Computed values

r2SCAN+rVV10 run on NbOI2-type monolayer of TaOBrI (Br above, I below), relaxed from a polar start (remark: this method missed its lab check; it has no polar well) finished: polar displacement of the metals along the metal-oxygen chain axis = 0.001 angstrom